DFT results

Q: What does r2SCAN give for Ag2TaNbO6 in P2_12_12?
A: The hole effective mass along [010] is 6.3 mₑ, the c-axis hole effective mass is 7.2 mₑ and the hole mass along the a-axis is 7.4 mₑ.

Q: What does r²SCAN+rVV10 give for AgScCl4 in C2/m?
A: The hole effective mass along [010] is 1.2 mₑ, the m* of holes at 17° from the c-axis is 1.8 mₑ and the m* of holes at 17° from the normal to (100) is 4.9 mₑ.